Computed values

Task: estimate the DFT (PBEsol) result for a (001)-oriented surface of Co in Fm-3m (5.2 Å thick layer).
Answer: vacuum work function 4.8 eV
When Co (fcc, Fm-3m) is measured, the work function is 5 eV.

Task: estimate the DFT (PBEsol) result for O substituting for N (next to 3 Si) in Zr3Si3N8 in R3 (1 in 16).
Answer: substitution energy E_sub -0.5 eV

Q: What does revPBE give for a (100)-oriented surface of PtIrSi2 in Pmn2_1 (7.1 Å thick layer) (remark: doubtful: it includes the strain energy of another functional's geometry)?
A: The E_surf is 2.0 J m⁻².

Task: estimate the rev-vdW-DF2 result for a 2D slab of PbBr2 in R-3m (2-layer slab).
Answer: cleavage energy 0.2 J m⁻²

Task: estimate the SevenNet-l3i5 (machine-learned potential) result for a neutral La vacancy in rock-salt LaSe (La-rich environment, 32 atoms per supercell).
Answer: formation enthalpy 2.0 eV

Q: What does DFT (PBEsol) give for the neutral Cd self-interstitial in Cd4SSe2Te in Pm (-1% biaxial strain in the (001) plane of the ordered structure, 32-atom supercell)?
A: The largest atomic shift in the host crystal is 0.178 Å.

Q: What does PW91 give for InGa2PAs2 in P3m1 (remark: doubtful: the gap is so narrow that the bands may be crossed or inverted)?
A: The calculated E_g^dir is 0.070 eV.

Q: What does DFT (PBE) give for a (11-20)-oriented surface of ordered Mg0.5Zn0.5O in P3m1 (9.8 Å thick layer)?
A: The VBM depth below vacuum is 5.5 eV.

Q: What does DFT (PBEsol) give for a (11-20)-oriented surface of TaNbCN in P3m1 (6.0 Å thick layer)?
A: The calculated E_g is 0.0 eV.

Task: estimate the MACE-MPA-0 (machine-learned potential) result for Hg replacing Tl in Li3TlTe3 in Pm-3m (1 of 4 replaced).
Answer: substitution energy E_sub 0.2 eV

Task: estimate the DFT (PBE) result for a (100)-oriented surface of LuZrSb in I4/mmm (4.3 Å thick layer).
Answer: density of states N(E) averaged over approximately E_F ± 0.2 eV 1.532 states/eV per atom

Q: What does DFT (PBEsol) give for the (11-20) surface of Ga2AuBi3 in P6/mmm (5.4 Å film)?
A: The average nearest-neighbor distance is 2.794 Å, the geometric slab thickness excluding atomic radii is 3.122 Å and the minimum interatomic distance is 2.675 Å.

Task: estimate the DFT (PBEsol) result for the (110) surface of Cu in Fm-3m (8.8 Å film).
Answer: E_surf 1.9 J m⁻²
Measurements on Cu (Fm-3m) find a mean surface energy of 1.78 J/m².

Task: estimate the DFT (PBE) result for O substituting for N (next to 3 Ge) in Ge3Si3N8 in R3 (1 in 16).
Answer: lattice constant a 9.537 Å, lattice parameter c 5.832 Å, average nearest-neighbor distance at the 3-coordinate dopant site 1.904 Å and relative variation of the volume per atom 1.620 %

Task: estimate the DFT (LDA) result for a (100)-oriented surface of SrCu2Sb2 in P4/nmm (11.3 Å thick layer).
Answer: vacuum work function 4.2 eV

Task: estimate the DFT (PBE) result for ordered WSi1.5Ge0.5 in Amm2.
Answer: heat of formation -0.2 eV atom⁻¹